[DFT (r2SCAN)] La3Rh4Sn13 (Pm-3n): ⟨q_Bader⟩(La) = 1.46 e, ⟨q_Bader⟩(Rh) = -1.01 e, ⟨q_Bader⟩(Sn) = -0.03 e
[DFT (r2SCAN)] tetragonal AgTiHf2C (P4/mmm, #123): ⟨q_Bader⟩(Hf) = 1.53 e, ⟨q_Bader⟩(Ti) = 1.33 e, ⟨q_Bader⟩(Ag) = -1.94 e, ⟨q_Bader⟩(C) = -2.46 e
[DFT (r2SCAN)] orthorhombic ZnSc2As (Amm2, #38): ⟨q_Bader⟩(Sc) = 1.48 e, ⟨q_Bader⟩(Zn) = -1.20 e, ⟨q_Bader⟩(As) = -1.76 e
[DFT (r2SCAN)] Y2Ir4AlGe3 (P-4m2): ⟨q_Bader⟩(Y) = 1.84 e, ⟨q_Bader⟩(Ir) = -1.59 e, ⟨q_Bader⟩(Al) = 1.97 e, ⟨q_Bader⟩(Ge) = 0.24 e